Simulation summary

Br3S (space group Pm-3m); r2SCAN+D4; magnetic moment: 0.00 μB per atom
Hf3Zr2BeSb3 (space group P63/mcm); r2SCAN+rVV10; density: 10.20 g/cm³; cohesive energy: 5.60 eV/atom; states at Fermi level: 0.351 per eV per atom
LuOF (space group P21/c); r2SCAN+rVV10; magnetic moment: 0.00 μB per atom
CaTcO3 (space group Pnma); r2SCAN meta-GGA; largest atomic moment: 1.53 μB; magnetisation: 0.00 T; lead of parallel spins over the best other order: -241.1 meV per magnetic atom
F5Nb2O7V2 (space group P1); r2SCAN+rVV10; largest atomic moment: 0.61 μB; magnetisation: 0.00 T; lead of parallel spins over the best other order: -1 meV per magnetic atom
Er2NiSb2 (space group R3m); r2SCAN meta-GGA; density: 8.77 g/cm³; energy above competing phases: 15 meV/atom; states at Fermi level: 0.14 per eV per atom
BiNaSe2 (space group R-3m); HSE06 hybrid DFT; calculated least direct gap: 1.81 eV
F3Ge2Li7O6 (space group R-3); r2SCANh; formation energy: -2.50 eV per atom
IrMnRh (space group P4/mmm), double counting: fixed, kelvin: 600; PBEsol+DMFT at 600 K with a fixed double counting; magnetic ions' share of the states at the poorer edge of the gap by DMFT, taken as 0 if there is no gap or a wide band sets it: 0.0 %
paraelectric SbSI (space group Pnma); HSE06 with spin-orbit coupling; excess of the least direct gap over the band gap by HSE06 with spin-orbit coupling: 0.13 eV; narrowing of HSE06's band gap by spin-orbit coupling: 0.23 eV
GaIrMn (space group P63/mmc); r2SCAN meta-GGA; magnetic moment: 0.00 μB per atom
Br4KMn (space group I41/a); r2SCAN meta-GGA; formation energy: -1.24 eV per atom
Ba8Hf3Nb4O24 (space group P-3m1); HSE06 hybrid DFT; calculated band gap: 4.67 eV
Sr(OH)F·H2O (space group Pmc21), compare: mixture; GGA-PBE; volume in PBE: 10.54 Å³ per atom; formation energy in PBE: -1.913 eV per atom
Cs2F6Y (space group Fm-3m); r2SCAN meta-GGA; magnetic moment: 0.11 μB per atom
N2NaSb (space group R-3m); r2SCAN meta-GGA; bulk modulus: 115 GPa